DFT results

We ran DFT-r2SCAN on a Pt atom occupying an Al lattice site (Pt_Al) in purple plague (Fm-3m) (chemical potentials bounded by the elemental phases or spontaneous vacancy formation, competing compounds not considered) (remark: not checked against measurements) and found that its dissolution energy of Pt from bulk Pt (Au-rich) is -0.08 eV and its dissolution energy of Pt from bulk Pt (Al-rich) is 0.65 eV.

We ran ωB97X-D3(BJ) on the gas-phase oxidative addition Pt(CH3)2(CO)2 + SiH2Cl2 → PtH(SiHCl2)(CH3)2(CO)2 and found that its net atomic charge of Pt in the product from Hirshfeld population analysis is 0.32 e.

We ran DFT-PBEsol on wurtzite AlN with Y on 25% of the cation sites, with the dopants confined to every second basal plane (stress-free, Al36Y12N48 cell, uniform polarization reversal through the layered hexagonal structure) and found that its ferroelectric polarization Ps along c, half of the total reversal 2P_s is 115.5 μC cm⁻².

We ran ωB97M-V/SMD//B3LYP-D4 on the first intermediate in the aqueous cleavage of the Si-O bond of SiF-O at a corner of the cage Si4O6, whose other corners bear H (a cluster model of SiO2) by H3PO4 (3 further explicit waters, etchant at 1 mol/L, associative path; at this point: adduct) and found that its Si-O Wiberg bond order (bond to the leaving group) is 0.64.

When an N atom (bonded to 3 H, and to Zr of the surface; donating an H bond to O) of intact adsorbed NH3 on bare monoclinic ZrO2(-111) (coverage 0.75 per nm²) is calculated with r2SCAN on r2SCAN+rVV10 geometries, the Bader charge on N in the ground state is -1.28 e, the Q_Bader of N (final state, incl. core-hole charge) is -1.33 e and the screening electrons gained by the adsorbate with the core hole (Bader count, which overstates charge transfer) is 0.17.

We ran PBEsol ΔSCF on r2SCAN geometries on C on O's site next to Ta on Hf's site in HfZrO4 (Pc) (polar orthorhombic phase, Hf and Zr in alternate (001) planes, charge -3, on the O site with 2 Hf at 2.13 to 2.25 Å and 2 Zr at 2.13 to 2.26 Å, atom: C with 1 Ta at 1.98 Å, 2 Zr at 2.14 to 2.17 Å and 1 Hf at 2.20 Å, part of the defect) (remark: such values missed their lab check) and found that its ΔEB(C 1s) relative to C_O (q = -2) is 0.36 eV.

We ran DFT-HSE06 on a complex of a Ta atom occupying a Hf lattice site and a Mg atom occupying a Hf lattice site (Ta_Hf–Mg_Hf) in o-hafnium oxide (Pca21) (charge -2, spin 1/2, about C1 symmetry, nucleus: O with 1 Ta at 2.03 Å and 2 Hf at 2.11 to 2.15 Å, 2.03 Å from the atom with the most spin) (remark: the electron may be partly the host's own) and found that its ¹⁷O hyperfine coupling (Axx + Ayy + Azz)/3 is 3.68 MHz, its electron–nuclear dipolar coupling constant T for ¹⁷O (A∥ = A_iso + 2T) is -4.43 MHz, its ¹⁷O quadrupole coupling constant is 2.54 MHz, its EFG asymmetry parameter η is 0.31, its integrated spin magnetization in the atom's Voronoi volume is 0.045 electrons and its PAW-sphere p spin population of the atom is 0.007 electrons.

We ran rev-vdW-DF2//r2SCAN+rVV10 on the etch step (*N)(*O)2Si(NH2) + HF(g) + HF(g) → (*N)(*O)2SiF + HF(g) + NH3(g) (HF replacing NH2, with a second HF as the proton's relay) on amorphous Si2N2O surface with 1.7 NH2/nm², 3.4 OH/nm² and 3.4 NH/nm² (1.18 nm² slab cell, reaction at the Si with starting bonds of 1.63 and 1.64 Å to O and 1.71 and 1.72 Å to N, of which the 1.71 Å one is cleaved) (remark: r2SCAN+rVV10 missed its lab check on barriers; a higher saddle may lie on the way; its edge-sharing tetrahedra may be unusually reactive; one patch of a glass that a learned potential made; one site of one small amorphous model; the saddle covers only a later part of the step; the surface is metastable, as it has a lower form) and found that its energy barrier from the adsorbed reactants to the transition state is 0.40 eV, its ΔE‡ measured from the separated reactants is -1.32 eV and its max(E_later − E_earlier) over all pairs of states on the reaction pathway, desorption included is 1.08 eV.

We ran r2SCAN+rVV10 on the band of the rock of NH2 bonded to Al (mixed with the wag of NH2 bonded to Al; the higher in wavenumber of 2 such; one mode per cell) at the reacting site after the step N-H* + HfCl4 → N-HfCl3* + HCl on (NH2 + H)/AlN(10-10) at full coverage (one NH2 atop each surface Al, one H atop each surface N) (supercell cross-section 0.9 nm²) (remark: not checked against measurements; noisy force constants; the product may have lower forms) and found that its absolute IR intensity A per cell (E-field perpendicular to the surface) is 0.5 km/mol.

When a Mn atom occupying a Si lattice site (Mn_Si) in β-silicon carbide (3C polytype, charge -2, spin 5/2, about Td symmetry, nucleus: C with 4 Si at 1.88 to 1.89 Å, 5.66 Å from the atom with the most spin, mean of 4 alike) is calculated with DFT-HSE06, the ¹³C hyperfine tensor eigenvalue with the smallest absolute value is 0.35 MHz, the A(¹³C) principal value (second largest in magnitude) is 0.35 MHz, the largest-magnitude principal value of the ¹³C hyperfine tensor is 0.61 MHz and the core-polarization correction to the ¹³C Fermi-contact hyperfine coupling is 0.01 MHz.

We ran HSE06 ΔSCF on r2SCAN geometries on Be on C's site next to Si on C's site in C (Fd-3m) (charge 0, atom: Si with 6 C at 1.80 to 2.27 Å and 1 Be at 1.95 Å, part of the defect) (remark: such values missed their lab check; one k-point can split like atoms by about 0.3 eV; the frozen core may make Si's shifts 10 to 20% too large) and found that its ΔEB(Si 2p) relative to Si_C (q = 0) is 1.03 eV.

When a bilayer of ZrSSe (S-Zr-Se from the bottom) on ZrSe2 in AbC AcB stacking (sites lettered from the bottom, anions in capitals, strained to a common lattice) is calculated with DFT (LDA) (remark: not checked against measurements; rough, as the gap is nearly or fully closed), the Ev vs. top-surface vacuum level is -5.611 eV and the CB edge position vs. top vacuum level is -5.477 eV.

When the band of the Si-O stretch of OH bonded to Hf and Si (one mode per cell) at the reacting site before the step O-Hf(OMe)3* → O-HfH(OMe)2* + H2C=O (earlier: Hf(OMe)4 monomer binds at O-H and loses OMe as MeOH) on α-cristobalite SiO2(101) with 4.9 single silanols per nm² (1.6 nm² cell) is calculated with DFT-PBEsol, the average length of the stretching bonds is 1.673 Å.

When Al(CH3)3(ads) on Pt(111) is calculated with rev-vdW-DF2 (remark: this method missed its lab check; a bond is so stretched that an adsorbate may be little more than its pieces), the binding energy to the surface (negative if bound) is -2.73 eV and the reaction energy of formation from solid aluminum, gaseous CH4 and gaseous H2 is -0.72 eV.

We ran HSE06 (partly with r2SCAN force constants) + T-matrix and Boltzmann transport on a C atom occupying an O lattice site (C_O) in zincite (zinc oxide) (1×10²⁰ defects per cm³, +3 charge state, spin 1/2, C relaxed to an interstitial-like position next to its vacated site, excluding scattering by free carriers, orientationally averaged) (remark: the same calculation in r2SCAN missed its lab check on dopants that give free carriers; the defect's scattering is probably a little low; leaves out scattering by the defect's spin or reorientation; rough, as an atom is too loosely held to be harmonic) and found that its lattice thermal conductivity at room temperature with defect scattering from force-constant changes only is 14.0 W/m·K.

We ran rev-vdW-DF2//r2SCAN+rVV10 on the etch step (*N)2(*NH)Si(NH2) + HF(g) + MeOH(g) → (*N)2(*NH)SiF + CH3OH(g) + NH3(g) (HF replacing NH2, with MeOH as the proton's relay) on β-Si3N4(0001) passivated by 6.0 NH2 and 6.0 NH per nm² (1.50 nm^2 surface supercell) (remark: not checked against measurements; a proton is already shared or passed in the adsorbed state; other bonds change too) and found that its coadsorption energy of the two molecules before reaction (negative = bound) is -1.38 eV.

When hydrogen ingress at the Co/Si-terminated (110) face of CoSi2 (depth window 0–2.15 Å → 2.15–4.3 Å for the most weakly bound of 9.9 H nm⁻² (8/cell), between the most stable sites of each window, other adatoms on the surface, no tunneling) is calculated with r2SCAN+rVV10 + harmonic transition-state theory on rescaled rev-vdW-DF2 geometries and vibrations (remark: not checked against measurements), the decadic logarithm of the 200 °C rate coefficient in s⁻¹ is 10.6, the decadic logarithm of the 300 °C rate coefficient in s⁻¹ is 11.1 and the decadic logarithm of the 400 °C rate coefficient in s⁻¹ is 11.4.

We ran rev-vdW-DF2 on the reaction cod* → cyclo[CH2CH2CHCHCH2CHCHCH]* + H* on Rh(100) (cod: 1,5-cyclooctadiene) (remark: not checked against measurements) and found that its reaction energy for separately adsorbed reactants and products is -0.54 eV.

We ran HSE06 ΔSCF on a Hf atom (bonded to 6 O at 1.97 to 2.40 Å; 3.1 Å from the defect's centre; 1.3 Å into the orthorhombic Hf0.5Zr0.5O2 from the interface) at an O vacancy with added N (charge +5; 1.4 Å into the amorphous SiO2 from the interface) in a stack of o-Hf0.5Zr0.5O2(100)/a-SiO2 heterostructure (remark: atoms' shifts narrowly missed their lab check; one small model of the interface; the alloy is an ordered stand-in; includes a wider rearrangement of the stack; atoms move off their sites; the frozen core made Hf's shifts 21% too large in test molecules) and found that its Hf 4f binding energy shift with respect to the same atom without the defect is 1.16 eV.

We ran harmonic transition-state theory on optB88-vdW//rev-vdW-DF2 on the reaction IrO(Cp)* → IrO* + (Cp)* on Ir(100) (remark: the same calculation in rev-vdW-DF2 missed its lab check on barriers) and found that its lg(k_rev/s⁻¹) at 300 °C, site-normalised, unit coverages is -1.7.

We ran DFT (LDA) on bilayer AlTe (GaSe type), antiparallel, AbbA BaaB (site letters run upward through the stack, cations lowercase and anions uppercase) (remark: not checked against measurements) and found that its vertical distance between the nearest atomic planes of adjacent layers is 3.388 Å, its wavenumber of the rigid-layer shear mode is 13.7 cm^-1 and its rigid-layer breathing mode frequency is 25.6 cm^-1.

When gaseous MgCpCl is calculated with ωB97X-D3(BJ), the total dipole moment is 3.10 D.

We ran rev-vdW-DF2 on inward hopping of B at the Si termination of PtSi(011) (axes b < a < c, 1.3 B atoms/nm², from its most stable site on the surface to that up to 2.37 Å deep) (remark: not checked against measurements; metastable, as a structure with a displaced host atom lies lower; a lower route may have been missed; a lower minimum on the outer side makes the barrier from there higher; the saddle leads to a state with a displaced host atom) and found that its Ea (overall, without ZPE) is 1.18 eV, its ΔZPE‡ is -0.04 eV and its pre-exponential factor at 300 °C is 7.2e+12 s⁻¹.

We ran DFT-r2SCAN on a missing In atom near the interface of Al2O3 on In0.5Ga0.5As(001) terminated by cations (6.4 Å into the In0.5Ga0.5As from interface 2, the lower cation-terminated (001) face of In0.5Ga0.5As against Al2O3, at a site bonded to 4 As, Fermi level at the VBM of In0.5Ga0.5As, against tetragonal In) (remark: one site in one model; the defect moves or rebonds away from this site; not checked against measurements) and found that its formation energy of the defect with charge q = +3 is 3.24 eV, its formation energy of the defect with charge q = +2 is 3.62 eV, its formation energy of the defect with charge q = +1 is 3.13 eV and its formation energy of the defect with charge q = 0 is 3.56 eV.